Calculated properties

monoclinic ordered Ga0.375Al0.625As (space group Cm) by r²SCAN -> enthalpy of formation -0.56 eV atom⁻¹
ordered TaSe1.5S0.5, 2D slab by PBEsol -> enthalpy of formation -0.88 eV atom⁻¹
rhombohedral HfTaSi2 (space group R-3m) by PBEsol -> enthalpy of formation -0.36 eV atom⁻¹
CrTaC2 (space group R-3m) by PBE (remark: doubtful: it includes the strain energy of another functional's geometry) -> enthalpy of formation -0.23 eV atom⁻¹
hexagonal HfCr2 (space group P63/mmc) by r²SCAN -> enthalpy of formation 0.11 eV atom⁻¹
monoclinic Na3YIn2S6 (space group C2/m) by PBE (remark: doubtful: it includes the strain energy of another functional's geometry) -> enthalpy of formation -1.20 eV atom⁻¹
trigonal ThHf3Pd12 (space group P-3m1) by MACE-MPA-0 (machine-learned potential) -> enthalpy of formation -0.86 eV atom⁻¹
tetragonal ordered Hf0.75Zr0.25SiSe (space group I4mm) by PET-OMAD-S+D3(BJ) (machine-learned potential) -> enthalpy of formation -1.20 eV atom⁻¹
tetragonal ordered Cd0.5Mg0.25Zn0.25Te (space group I-4) by revPBE+D3(BJ) -> enthalpy of formation -0.41 eV atom⁻¹
monoclinic ordered In0.5Al0.25Ga0.25P (space group Cm) by SevenNet-l3i5 (machine-learned potential) -> enthalpy of formation -0.38 eV atom⁻¹
monoclinic AlGa2P3O12 (space group C2) by SevenNet-0 (machine-learned potential) -> enthalpy of formation -2.34 eV atom⁻¹
trigonal Na3Ta2SbO9 (space group P-3m1) by SevenNet-l3i5 (machine-learned potential) -> enthalpy of formation -2.28 eV atom⁻¹
cubic RuCoAl2 (space group Fm-3m) by PBEsol -> enthalpy of formation -0.64 eV atom⁻¹
CuAlAsI (space group I212121) by PET-OMAD-S+D3(BJ) (machine-learned potential) -> enthalpy of formation -0.17 eV atom⁻¹
NaNbO3 (space group R3c) by PBE (remark: doubtful: it includes the strain energy of another functional's geometry) -> enthalpy of formation -2.49 eV atom⁻¹ [lab value: NaNbO3 (Pbcm): formation enthalpy -1315.9 kJ/mol (298 K)]
rhombohedral ordered TiPtGe0.5Si0.5 (space group R3m) by optB86b-vdW (remark: doubtful: it includes the strain energy of another functional's geometry) -> enthalpy of formation -0.89 eV atom⁻¹